According to DFT (r2SCAN), Gd1 La1 O4 Rb2 (P-3m1, trigonal) has an electron density of states mass of 1.1 m_e, an effective density of conduction states at 300 K of 2.7e+19 per cm³, a distance to the next conduction band of its spin of 0.06 eV, a hole mass of 7.2 m_e, a hole density of states mass of 8.4 m_e and an effective density of valence states at 300 K of 6.1e+20 per cm³.